Simulation summary

LAK on r²SCAN geometries run on underdense amorphous InGaZnO₄ of density 5.24 g/cm³, O atom (bonded to 2 In and 2 Zn; 2.70 Å from the defect) at an O vacancy holding one H (charge +1; as H on metal; the missing O was bonded to 1 In, 1 Ga and 1 Zn; nearest metals Zn at 1.8 Å, In at 2.0 Å, Ga at 2.8 Å, Zn at 3.0 Å and Zn at 3.3 Å) (remark: such values missed their lab check; a learned potential made the glass; the structure isn't a minimum in HSE06) finished: quadrupole coupling C_Q of ¹⁷O = -1.60 MHz